First-principles data

Crystal  System  Functional  Mean in-plane Young's modulus of the sheet [N/m]
cadmium chloride (CdCl2)  ultrathin sheet  r²SCAN  28.08
ZnI2  sheet  LDA  36.58